First-principles data

* CuAu-ordered Ga₀.₅Al₀.₅As, Co substitutional on Al (Co_Al), an ordered alloy: DFT (r2SCAN) number of unpaired electrons (q = +2) 0.0, number of unpaired electrons (q = -1) 3, on-site magnetic moment of Co in the -1 charge state, integrated over the PAW sphere 2.21 μ_B
* amorphous InGaZnO₄ quenched at 270 K/ps, In atom (neighbours O at 2.09, 2.15, 2.18, 2.36, 2.36 and 2.41 Å; nearest metal Zn at 2.93 Å; 5.06 Å from the defect) at an O vacancy holding one H (charge 0; as H on metal; the missing O was bonded to 1 In, 1 Ga and 2 Zn; nearest metals Ga at 1.8 Å, Zn at 2.1 Å, In at 2.4 Å, Zn at 2.6 Å and Ga at 2.6 Å): HSE06 on r²SCAN geometries (remark: a learned potential made the glass; this form is never the stable one in HSE06) local s spin magnetization inside the PAW sphere 0.001 electrons, spin-up minus spin-down p occupancy of the atom's PAW sphere 0.001 electrons, l = 2 spin population in the atom's PAW augmentation sphere 0.000 electrons
* MoBr₃ (molybdenum(III) bromide) (P6₃/mcm): RPBE//rev-vdW-DF2 (remark: has imaginary modes; open d shells are described poorly without a U; only collinear orders in a small cell were searched) total magnetic moment per formula unit 0.00 μ_B, maximum magnetic moment on an individual atom 2.02 μ_B
* TiN(001)/a-Al₂O₃/TiN(001) stack with an interstitial O, 7.4 Å from the electrode's outer plane at interface 1, in the amorphous Al2O3, 8.6×10¹³ per cm²: hybrid DFT (HSE06) (remark: one site in one model; includes another atom's leaving its site) charge state q(E_F = E_F,electrode) -2 e, Bader electron transfer from the defect to the electrode -1.33, closest-neighbor bond length of the O atom, to Al 1.72 Å, Bader charge of the O atom -1.68 e